Calculated properties

Within r²SCAN with half a core hole, an O atom (of a hydroxyl; neighbours Zn at 1.96 Å (which has 4 O), Zn at 2.02 Å (4 O), In at 2.52 Å (5 O); H at 0.963 Å; 0.96 Å from the defect) at interstitial H (charge +1; as a hydroxyl; nearest metals Zn at 2.6 Å, Zn at 2.6 Å and In at 3.1 Å) in low-density a-InGaZnO4 model with ρ = 4.75 g·cm⁻³ (remark: such values missed their lab check; a learned potential made the glass) is found to have an O K-edge absorption onset shift relative to the same atom without the defect of 3.21 eV and an O K-edge XANES centroid shift (same atom, with defect minus without) of 1.31 eV.